First-principles data

- Ti2CrCo (P4/mmm), (110) surface, 6.3-Å-thick slab: GGA-PBEsol work function φ 4.4 eV
- Ti5O2, (001) film, about 8 Å thick, with Hf for the outermost Ti: GGA-PBEsol work function φ 3.1 eV
- HoPdBi (F-43m), (110) surface, 4.7 Å film: r²SCAN work function φ 3.8 eV
- Zr6CuTe2 (P-62m), (10-10) surface, 6.6-Å-thick slab: r²SCAN work function φ 3.6 eV